DFT results

* (La, Ta):HfO2, antipolar orthorhombic Pbca, La/(all cations) = 6.25%, Ta/(all cations) = 6.25%, Hf28La2Ta2O64 SQS supercell, one configuration, matched to the polar phase's (001) plane at +2% biaxial strain, own lowest-energy orientation: DFT (LDA) (remark: not checked against measurements) minimum pseudocubic lattice parameter 4.905 Å, intermediate pseudocubic lattice parameter 5.117 Å, largest pseudocubic lattice parameter 5.307 Å
* gallium antimonide (#216), under isotropic tensile stress: DFT-r2SCAN lowest phonon frequency at 12% mean linear strain (small-supercell wavevectors, translational modes excluded, negative if imaginary) 1.64 THz
* beta-gallium(III) oxide, F–vacancy defect pair (F_{O}–V_{Ga}), Ga site with 4 O neighbours at a mean 1.84 Å and O site with 3 Ga neighbours at a mean 1.91 Å, magnetic moment 1 μ_B at q = -1 and 0 μ_B at q = -2, metastable configuration at q = -2: DFT-HSE06 (remark: such energies were too low in their lab check) vertical photoluminescence energy for electron capture at charge -1 0.68 eV, vertical optical ionization energy, electron to the conduction band, initial charge state -2 3.21 eV
* amorphous ZrF4 (a-ZrF4), reaction Zr(C2H5)2* + F* + C2H6(g) → Zr(C2H5)3* + HF(g) at a top Zr atom (originally bonded to 6 F), cell area 1.39 nm²: ωB97M-V//r2SCAN+rVV10 (remark: not checked against measurements; one site of one small amorphous model) ΔE of ligand uptake 2.85 eV
* rearranged form of amorphous Si3N4 with NH2 and NH, then modified (added HF: 6.9 per nm²), recoil ejection of SiF2 from the surface, kick along the outward normal to the group SiF2 as a whole, which has 2 Si-N bonds to the surface and whose Si lies 3.41 Å below the highest atom, 1.16 nm² cell at 0 K, one trajectory after a recoil of 14.59 eV, the departing fragment being the kicked atoms with any ligands that hung on them, less any that have broken away: r2SCAN molecular dynamics (remark: a learned potential made the glass) E⊥ of the departing fragment at 158.86 fs 0.52 eV, E⊥ of the departing fragment at 209.94 fs 0.26 eV
* OH-terminated α-cristobalite SiO2(101) with 4.9 single Si-OH groups per nm², loss peak (mostly the bend of OH bonded to Hf and Si) in the infrared difference spectrum (after less before, reacting groups only, field normal to the surface, 20 cm-1 line width) of the step O-HfCl3* + H2O2 → O-HfCl2(OOH)* + HCl (earlier: HfCl4 binds at O-H and loses Cl as HCl), simulation cell of 1.6 nm²: r2SCAN+rVV10 (remark: such values missed their lab check in r2SCAN+rVV10; the product may have lower forms) harmonic frequency 1136 cm-1
* elementary step IrCl3* → IrCl2* + Cl* on CO-covered Ir(111) with 7.8 preadsorbed CO per nm², A = 1.03 nm²: rev-vdW-DF2 (remark: the layer rearranges into a higher form than its reference, and a lower one may exist) length of the breaking Ir-Cl bond in the transition state 2.91 Å, ν_imag of the transition state (magnitude, slab frozen) 112 cm-1, net Bader charge on the adsorbate in the activated complex -0.47 e, zero-point energy correction to the forward activation energy -0.01 eV
* amorphous GaZnO_x (Ga/Zn = 1/2), O atom (of a hydroxyl; neighbours Ga at 1.88 Å (which has 4 O), Zn at 1.98 Å (4 O); H at 1.037 Å; 1.04 Å from the defect) at interstitial H (charge +1; as a hydroxyl; nearest metals Ga at 2.3 Å, Zn at 2.4 Å, Ga at 2.4 Å, Ga at 2.6 Å and Zn at 2.7 Å): DFT-r2SCAN (remark: such values missed their lab check; a learned potential made the glass) C_Q(¹⁷O) 5.30 MHz, EFG tensor asymmetry 0.03
* bond cleavage in adsorbed MoOI3 yielding MoOI2* + I* on the Mo/Si termination of tetragonal MoSi2(110): optB88-vdW//rev-vdW-DF2 (remark: this method puts whole depositions too far uphill) reaction energy at infinite separation of the adsorbed species 0.03 eV
* missing O atom near the interface of a Si4O5N2 film on Si(001), interface 1, depth 4.7 Å into a-Si4O5N2, 2 silicon neighbors: HISS (remark: one site in one model; the defect moves or rebonds away from this site; its rebonding leaves an atom further out short of a bond; the same calculation in HSE06 missed its lab check) defect level (+1/0) above EV of silicon 0.73 eV
* amorphous In-Ga-Zn oxide (In:Ga:Zn = 5:1:6), O atom (bonded to 2 In, 1 Ga and 1 Zn at 1.94 to 2.22 Å), defect-free, quenched sample 5: LAK on r2SCAN geometries (remark: such values missed their lab check; a learned potential made the glass) C_Q(¹⁷O) 2.55 MHz
* diamond-cubic Ge (Fd-3m), P on Ge's site next to P on Ge's site, net spin 1 μB at charge +1 and 0 μB at charge 0: HISS (remark: the pair isn't bound at some charges; such values missed their lab check) full width at half maximum of the emission band at 0 K for electron capture at charge +1 0.14 eV, 0 K emission peak width (FWHM) for capture of a VBM hole by the 0 charge state 0.13 eV
* elementary step Al(C2H5)2(ads) + CuCl(ads) → Al(C2H5)2Cl(ads) + Cu(ads) on θ-CuAl2(101) (Al/Cu termination): optB88-vdW//rev-vdW-DF2 (remark: the same calculation in rev-vdW-DF2 missed its lab check; the saddle is only one stage's, and another may be higher; DFT didn't follow the whole path; the top lies below the separated reactants or products) ETS − EIS, with the reactants adsorbed separately as the initial state -0.01 eV
* reaction Ni(cyclo[C(CHCH3)CHCHCHCH])(EtCp)* → Ni(EtCp)* + cyclo[C(CHCH3)CHCHCHCH]* on Ni/Si-terminated NiSi(010) (axes b < a < c): harmonic transition-state theory on r2SCAN+rVV10//rev-vdW-DF2 (remark: the same calculation in rev-vdW-DF2 missed its lab check on barriers; the surface itself rearranges) lg(k_rev/s⁻¹) at 300 °C, site-normalised, unit coverages -6.1
* Cr atom at the [1-100]-axis symmetric tilt grain boundary on the (11-23) plane of hcp Ru, Ru-site substitution at the site of greatest compression, GB area per solute 0.83 nm²: DFT-r2SCAN (remark: this method missed its lab check) E_seg relative to a substitutional site in bulk Ru (negative if bound) -0.08 eV
* Ge dangling bond (backed by two O and one Ge) with P in place of the Ge near the interface of GeO2 on Ge(001) (model 2), within non-crystalline GeO2, 1.2 Å from interface no. 1: TASK (remark: one site in one model; shallow levels aren't counted) defect charge stable across the Ge bandgap 0.00 e
* bixbyite In2O3 (Ia-3), Au on In's site, on the In site with 6 O neighbours at a mean 2.18 Å, net spin 1 μB at charge +1 and 0 μB at charge 0, in a metastable form at charge 0: DD-r2SCAN (remark: one charge is never the lowest (negative U); the host also self-traps holes; such barriers missed their lab check, and real ones can be far lower) Marcus barrier for valence-band hole capture by the 0 charge state 0.13 eV
* hydroxylated hexagonal La2O3(0001) (10.0 OH/nm²), Si atom (in C3H9Si; bonded to 3 C, and to O of the surface) of reacted SiMe3Cl (split into C3H9Si (on O) and Cl (on La)), adsorbate coverage of 0.83 per nm²: PBEsol ΔSCF on r2SCAN+rVV10 geometries (remark: not checked against measurements; one of several forms of this termination; the surface is metastable, as it has a lower form; other products may be lower; a little less sure, as it converged slowly) Si 2p3/2 BE shift referenced to Si attached to 3 C and one Cl in chlorotrimethylsilane vapor -2.68 eV
* bilayer of GaSe-type GaInS2 (S-Ga-In-S from the bottom) with its upper layer shifted 7/12 of the cell's long diagonal from AbbA AccA stacking, sites lettered from the bottom, anions in capitals, AbbA BaaB is at 1/3: r2SCAN+rVV10 (remark: not checked against measurements) energy relative to AbbA BaaB stacking 11.96 meV per unit cell, interlayer gap Δz between the interfacial atomic planes 3.164 Å, change in electrostatic potential from the bottom vacuum to the top vacuum -787.8 mV
* C2/m β-Ga2O3 with 4.17% Se-for-Ga substitution (1.6×10²¹ dopants per cm³), r2SCAN cell dimensions of the dopant-free crystal, periodic neutral dopants on 4-coordinate sites with O ligands, local point group m, spin-orbit effects excluded: DFT-r2SCAN (remark: not checked against measurements; another form is close in energy, and other methods may prefer it) projection of the CBM state onto Se 2.5 %, energy of the minority-spin conduction band edge relative to the majority-spin edge 0.022 eV
* otherwise bare Si(001)-2×1, band of the bend of SnH bonded to three Si (2 modes per cell) at the reacting site before the step H* + H* → H2(g) (at the two atoms of one dimer (Si-H and Sn-H)), simulation cell of 2.4 nm²: DFT-PBEsol (remark: not checked against measurements; rough, from few k-points) total in-plane IR intensity per cell (both components added) 790 km/mol
* sphalerite zinc(II) selenide, Ti substituting for Zn (Ti_{Zn}), total spin moment of 0 μB in the +2 charge state and 1 μB in the +1 charge state: r2SCAN + one-dimensional multiphonon theory with HSE06 coupling (remark: other routes probably dominate; such values missed their lab check badly, and real capture can be far faster) direct non-radiative multiphonon capture cross-section for holes at room temperature, defect initially in charge state +1 7.5e-22 cm²
* Hf0.5Zr0.5O2/SiO2 on Si(001), O atom (bonded to 1 Si at 1.59 Å and 1 Zr at 1.98 Å with an angle of 170°; 2.4 Å from the defect's centre; 0.1 Å into the amorphous SiO2 from the SiO2/Hf0.5Zr0.5O2 interface nearest the channel's lower face) at interstitial H (charge -1; 1.6 Å into the amorphous Hf0.5Zr0.5O2 from the SiO2/Hf0.5Zr0.5O2 interface nearest the channel's lower face) in a stack: PBEsol ΔSCF on HSE06 geometries (remark: atoms' shifts narrowly missed their lab check; one small model of the interface; includes a wider rearrangement of the stack; without the defect, a final state kept from drawing electrons into an empty level) O 1s BE shift vs. the same atom without the defect -0.26 eV, O 1s chemical shift due to initial-state effects, relative to the same atom in the defect-free system -0.15 eV, final-state component of the O 1s CLS vs. the same atom in the defect-free cell -0.11 eV
* near-interface N_O plus H in an a-SiO2/a-InGaZnO4 stack, within non-crystalline InGaZnO4, 6.3 Å from interface no. 2: HISS (remark: one site in one model; shallow levels aren't counted; the passivant doesn't stay bonded at the defect; includes a wider rearrangement of the stack; a more oxidized form may be more stable) equilibrium trap charge state with EF at Ev of a-InGaZnO4 6 e, charge state of lowest formation energy at the conduction band minimum of amorphous InGaZnO4 0.00 e